ordered Hf0.5Zr0.5O2 (space group Pc), gallium-vacancy pair (Ga_Hf–Va_O), polar orthorhombic phase, Hf and Zr in alternate (001) planes, charge -2, spin 1/2, on the O site with 2 Hf and 1 Zr at a mean 2.11 Å, about C1 symmetry, nucleus: O with 1 Hf at 2.02 Å and 2 Zr at 2.03 to 2.11 Å, 5.68 Å from the atom with the most spin | DFT-HSE06 | ¹⁷O principal hyperfine coupling constant (smallest in magnitude): -10.5 MHz | ¹⁷O principal hyperfine coupling constant (middle by magnitude): -10.6 MHz | ¹⁷O principal hyperfine coupling constant (largest in magnitude): -14.7 MHz | core-polarization contribution to the ¹⁷O isotropic hyperfine coupling constant: 0.84 MHz
alpha-aluminium oxide (space group R-3c), fluorine-hafnium pair (F_O–Hf_Al), charge +1, spin 1/2, about C1 symmetry, nucleus: O with 3 Al at 1.81 to 1.96 Å and 1 Hf at 2.12 Å, 2.12 Å from the atom with the most spin | DFT-HSE06 | ¹⁷O principal hyperfine coupling constant (smallest in magnitude): -15.8 MHz | ¹⁷O principal hyperfine coupling constant (middle by magnitude): -17.0 MHz | ¹⁷O principal hyperfine coupling constant (largest in magnitude): -40.6 MHz | core-polarization contribution to the ¹⁷O isotropic hyperfine coupling constant: 4.37 MHz
monoclinic zirconium oxide, mercury on the zirconium site (Hg_Zr), charge -1, spin 1/2, about C1 symmetry, nucleus: O with 2 Zr at 2.01 to 2.10 Å and 1 Hg at 2.12 Å, 2.69 Å from the atom with the most spin | DFT-HSE06 (remark: this charge is never the stable one) | ¹⁷O principal hyperfine coupling constant (smallest in magnitude): -18.4 MHz | ¹⁷O principal hyperfine coupling constant (middle by magnitude): -19.3 MHz | ¹⁷O principal hyperfine coupling constant (largest in magnitude): -117 MHz | core-polarization contribution to the ¹⁷O isotropic hyperfine coupling constant: 27.9 MHz
monoclinic HfO2 (space group P21/c), In on Hf's site next to Ta on Hf's site, charge +1, spin 1/2, about C1 symmetry, nucleus: O with 3 Hf at 2.04 to 2.19 Å, 2.7 Å from the atom with the most spin | DFT-HSE06 | ¹⁷O principal hyperfine coupling constant (smallest in magnitude): -0.47 MHz | ¹⁷O principal hyperfine coupling constant (middle by magnitude): -0.95 MHz | ¹⁷O principal hyperfine coupling constant (largest in magnitude): -32.9 MHz | core-polarization contribution to the ¹⁷O isotropic hyperfine coupling constant: 9.01 MHz
beta-Ga2O3 (space group C2/m), Be on Ga's site next to In on Ga's site, charge +1, spin 1, on the Ga site with 4 O at a mean 1.84 Å and the Ga site with 6 O at a mean 2.00 Å, about C1 symmetry, nucleus: O with 1 Be at 1.73 Å and 2 Ga at 1.93 to 2.11 Å, 2.59 Å from the atom with the most spin | DFT-HSE06 | ¹⁷O principal hyperfine coupling constant (smallest in magnitude): 22.5 MHz | ¹⁷O principal hyperfine coupling constant (middle by magnitude): 22.9 MHz | ¹⁷O principal hyperfine coupling constant (largest in magnitude): -147 MHz | core-polarization contribution to the ¹⁷O isotropic hyperfine coupling constant: 49.0 MHz
rutile stannic oxide (space group P42/mnm), mercury on the tin site (Hg_Sn), charge -1, spin 1/2, about C2h symmetry, nucleus: O with 2 Sn at 2.03 Å and 1 Hg at 2.18 Å, 2.18 Å from the atom with the most spin, mean of 2 alike | DFT-HSE06 | ¹⁷O principal hyperfine coupling constant (smallest in magnitude): -25.2 MHz | ¹⁷O principal hyperfine coupling constant (middle by magnitude): -25.9 MHz | ¹⁷O principal hyperfine coupling constant (largest in magnitude): -112 MHz | core-polarization contribution to the ¹⁷O isotropic hyperfine coupling constant: 24.4 MHz